Simulation summary

[LDA] Ag3Si [No. 25] (remark: doubtful: it includes the strain energy of another functional's geometry): formation enthalpy = 0.13 eV/atom